Calculated properties

At the r2SCAN+U level, olivine-type CaMnGeO$_{4}$ shows a vibrational free energy F$_{vib}$ at T = 50 K of 64 meV atom⁻¹, a vibrational free energy F$_{vib}$ at T = 100 K of 63 meV atom⁻¹, a vibrational free energy F$_{vib}$ at T = 200 K of 54 meV atom⁻¹, a vibrational free energy F$_{vib}$ at T = 298 K of 37 meV atom⁻¹, a vibrational free energy F$_{vib}$ at T = 600 K of -52 meV atom⁻¹ and a vibrational free energy F$_{vib}$ at T = 1000 K of -225 meV atom⁻¹.

According to r²SCAN, wurtz-kesterite Cu$_{2}$ZnSiS$_{4}$ has a highest electromechanical coupling k² in the thickness-shear mode of 0.5 %, a thin-film piezo coefficient e31f (max.) of 0.19 C/m2 and a highest piezoelectric harvester figure of merit of 0.5 GPa.